Simulation summary

When Mo2SSe3 (space group P3m1) (-3% biaxial strain in the (0001) plane) is calculated with GW (G₀W₀@PBE), the theoretical smallest valence-to-conduction band gap at the same k-point is 1.822 eV.
When V2InN (space group P63/mmc, #194) is calculated with GGA-PBEsol, the K_0 is 173 GPa.
When Fe3Si2 (space group R-3m, #166) (-1.5% biaxial strain in the (0001) plane) is calculated with GGA-PBEsol, the magnetic moment is 0.92 μB per atom.
When NaClF (space group I4/mmm, #139) (-0.8% biaxial strain in the (110) plane) is calculated with SCAN, the theoretical band gap is 2.46 eV.
When LaAg2Si2 (space group I4/mmm) is calculated with LAK (remark: doubtful: it includes the strain energy of another functional's geometry), the formation energy is -0.35 eV per atom.
When Sb4Ta2O11 (space group P-1) (+3% biaxial strain in the (001) plane, other dimensions held) is calculated with GGA-PBEsol, the hole effective mass (harmonic mean over directions) is 2.514 mₑ, the E(ε) − E(0) is 12.76 meV per atom and the mean in-plane normal stress in the tension-positive convention is 4.388 GPa.
When HfSnO4 (space group P-3m1) is calculated with rev-vdW-DF2, the electron effective mass is 0.45 mₑ.
When Fe2Sn (space group P-3m1) is calculated with LDA, the theoretical band gap is 0.00 eV.
We ran TASK on Al3Mo2Cu (space group P4/mmm, #123) (-2% biaxial strain in the (001) plane) and found that its DOS within ~0.2 eV of E_F is 0.446 states/eV per atom.
When Ta3NbW2Co2 (space group Pmm2, #25) is calculated with HSE, the theoretical band gap is 0.00 eV.
When SrCu (space group P63/mmc, #194) is calculated with LAK (remark: doubtful: it includes the strain energy of another functional's geometry), the formation energy is -0.06 eV per atom.
We ran HSE on HgSnSeTe (space group P63mc) and found that its theoretical smallest valence-to-conduction band gap at the same k-point is 0.779 eV and its hole effective mass (harmonic mean over directions) is 0.307 mₑ.
We ran HSE on GeBiSbTe4 (space group P21/m) and found that its theoretical smallest valence-to-conduction band gap at the same k-point is 0.862 eV. Measurements on GeBiSbTe4 (trigonal, R-3m) find a band gap of 0.2 eV.
We ran GGA-PBEsol on NaCaInF6 (space group P3, #143) and found that its formation energy is -3.05 eV per atom.
We ran rVV10 on Kr (space group R-3m) and found that its K_0 is 5 GPa. In the lab, Kr (solid, Fm-3m) shows a bulk modulus of 3.34 GPa (4 K, piston-cylinder compression).
When anatase-type zirconium oxide (space group I41/amd, #141) is calculated with r2SCAN+SOC (remark: doubtful), the hole effective mass (harmonic mean over directions) is 1.197 mₑ.
When In4Hf2SiO12 (space group P1, #1) is calculated with r²SCAN, the density is 7.731 g/cm³, the mean distance to the closest neighbouring atom is 1.966 Å, the unit cell dimension a is 5.933 Å, the lattice constant b is 6.152 Å, the unit cell dimension c is 6.332 Å and the mean distance between the silicon site and the 6 closest atoms is 1.967 Å.
When V2Hf2S5Se3 (space group Pm, #6) is calculated with PBEsol+DMFT, the largest lasting magnetic moment of any d shell in the paramagnetic regime is 1.016 μB, the maximum short-time (τ = 0) d-shell moment is 1.970 μB and the m*/m_band is 1.790.
We ran PET-OMat-S (machine-learned potential) on MoCrSb4 (space group Cm, #8) and found that its V/N is 20.9 A^3/atom.
When Cu2ZnGeTe4 (space group Ama2, #40) is calculated with HSE, the theoretical band gap is 0.35 eV.
When AuMg5Ga4 (space group R-3m) is calculated with GGA-PBEsol, the DOS within ~0.2 eV of E_F is 0.392 states/eV per atom.
When C4H8N2O2Se (space group P-1, #2) (+1.5% uniaxial strain along [010]) is calculated with HSE06+D3, the theoretical band gap is 3.43 eV.
When MnRhCl6 (space group C2) (spins up-up-down) is calculated with GGA-PBEsol, the magnetic moment is 0.17 μB per atom.
When tungstic oxide (space group P4/nmm, #129) is calculated with GLLB-SC (remark: doubtful), the electron effective mass is 0.37 mₑ. Measurements on WO3 (P21/c) find an electron mass of 0.9 m_e (298 K, approximate value).
We ran GGA-PBEsol on SrPdPb3 (space group I4mm) and found that its lowest zone-center optical phonon frequency (negative if imaginary) is 35.08 cm^-1.
When Ge4RuP4 (space group P1, #1) (-2.25% uniaxial strain along [100], other dimensions held) is calculated with WC, the theoretical band gap is 1.03 eV.
We ran GGA-PBEsol on CrNi3Al2 (space group Cmmm, #65) and found that its magnetic moment is 0.54 μB per atom.
When YCuO3 (space group R-3c, #167) (+1.6% biaxial strain in the (0001) plane) is calculated with GGA-PBEsol, the V/N is 10.7 A^3/atom.
We ran r²SCAN on CoNi (space group Pm-3m) and found that its V/N is 11.0 A^3/atom.
When Ta2W3Ti2 (space group R-3m, #166) is calculated with HSE, the formation energy is 0.05 eV per atom.
We ran LDA (VWN) on CoPt2 (space group I4/mmm, #139) and found that its magnetic moment is 0.84 μB per atom.
When Pd4Ag (space group R-3m) (-2% uniaxial strain along [11-20]) is calculated with r²SCAN, the V/N is 15.3 A^3/atom.